compound, symmetry, functional, remark, B0 [GPa]
YW2B6, No. 191, PBEsol, -, 276
HfPdCu, No. 129, HSE06, -, 148
Er2SbSe, No. 166, PET-OMat-S (machine-learned potential), -, 66
cooperite (platinous sulfide), -, r²SCAN, -, 145
Mg2Sc2N2SO, No. 139, MACE-MPA-0 (machine-learned potential), -, 163
Ag2UO4, No. 139, HISS+SOC, -, 102
Ba2SrAs2O8, No. 166, PET-MAD-S 1.6+D3(BJ) (machine-learned potential), -, 85
Ba2Sr3Pd, No. 71, PET-OMAD-S (machine-learned potential), -, 13
Au2In2SnSb, No. 115, MACE-MPA-0 (machine-learned potential), -, 60
IrCuAl2, No. 225, MACE-MPA-0 (machine-learned potential), -, 189
Rb2PoCl6, Fm-3m, LDA, -, 24
GaPOSeS2, No. 1, PBEsol, -, 24
Au2AgAl, No. 65, PET-OMAD-S (machine-learned potential), -, 132
Ag3SeF, No. 146, PBEsol, -, 50
CdIrNiPb, F-43m, SevenNet-0 (machine-learned potential), doubtful: the cell is unstable against strain in DFT, 128
ZrAgSn, F-43m, HSE06, -, 103